Computed values

| formula | system | theory | remark | O 1s core-level binding energy shift relative to the O average in the defect-free film [eV] |
|---|---|---|---|---|
| low-density a-InGaZnO4 model with ρ = 5.24 g·cm⁻³ | O atom (neighbours Ga at 1.79 Å (which has 4 O), Zn at 2.08 Å (4 O), In at 2.21 Å (6 O), In at 2.28 Å (5 O); 2.61 Å from the defect) at interstitial H (charge -1; as H on metal; nearest metals In at 1.8 Å, Zn at 2.0 Å, Zn at 2.4 Å, Zn at 2.5 Å and In at 3.2 Å) | LAK ΔSCF on r2SCAN geometries | not checked against measurements; a learned potential made the glass; usually not the lowest form at this charge; without the cell's charged background, about 0.2 eV higher per unit of positive charge | -0.20 |